DFT results

Formula	Theory	Distance to the closest Al atom at the transition state for the easiest surface hop [angstrom]	Perpendicular height at the transition state for the most favourable hop, referenced to the clean surface's highest atom [angstrom]	Magnitude of the adatom's Hirshfeld spin moment at the transition state of the lowest-barrier hop [μ_B]
lone Pd ad-atom on Al(111)	r2SCAN+rVV10	2.34	1.57	0.00